[optB88-vdW//rev-vdW-DF2] CO2 adsorbed on the Mo (111) facet (remark: the same calculation in rev-vdW-DF2 missed its lab check on binding energies): adsorption free energy in the harmonic approximation at 200 °C and 10 Pa = -0.87 eV, adsorption free energy in the harmonic approximation at 300 °C and 10 Pa = -0.63 eV, adsorption free energy in the harmonic approximation at 400 °C and 10 Pa = -0.39 eV
[optB88-vdW//rev-vdW-DF2] SiBr3N(CH3)2 adsorbed on Si-terminated t-MoSi2(112) (remark: the same calculation in rev-vdW-DF2 missed its lab check on binding energies): adsorption free energy in the harmonic approximation at 200 °C and 10 Pa = 0.39 eV, adsorption free energy in the harmonic approximation at 300 °C and 10 Pa = 0.70 eV, adsorption free energy in the harmonic approximation at 400 °C and 10 Pa = 0.99 eV
[r2SCAN+rVV10//rev-vdW-DF2] CFCOH adsorbed on Ru(0001) (remark: the same calculation in rev-vdW-DF2 missed its lab check on binding energies): adsorption free energy in the harmonic approximation at 200 °C and 10 Pa = -3.40 eV, adsorption free energy in the harmonic approximation at 300 °C and 10 Pa = -3.12 eV, adsorption free energy in the harmonic approximation at 400 °C and 10 Pa = -2.83 eV